Calculated properties

Crystal	Symmetry	Functional	Remark	Result
BaLaMgRuO6	R3	r2SCAN meta-GGA	-	maximum on-site magnetic moment 1.53 Bohr magnetons; saturation magnetization 0.00 T; E(lowest non-FM order) − E(FM) -32 meV per magnetic atom
La3U2O10	#12	HSE06 hybrid DFT	the magnetic order is undecided	maximum on-site magnetic moment 0.87 Bohr magnetons; saturation magnetization 0.06 T; E(lowest non-FM order) − E(FM) 0.0 meV per magnetic atom
Cs8Cd7In8ReF48	#8	r2SCAN meta-GGA	the magnetic order is undecided	maximum on-site magnetic moment 1.03 Bohr magnetons; saturation magnetization 0.02 T; modulus of the electron spin polarization P(EF) 0.00 %; E(lowest non-FM order) − E(FM) 0.0 meV per magnetic atom
NaV3O7	Pnma	r2SCAN+U	-	maximum on-site magnetic moment 0.67 Bohr magnetons; saturation magnetization 0.00 T; E(lowest non-FM order) − E(FM) -8 meV per magnetic atom